First-principles data

At the DFT-PBEsol level, KNaTe(0 0 1) surface [Pnma] (thickness t = 13.9 Å) shows a surface energy of 0.30 J/m2.

At the DFT-PBEsol level, Ta₂V₃Si(101̄0) surface [P6₃/mmc] (thickness t = 8.4 Å) shows a surface energy of 3.04 J/m2.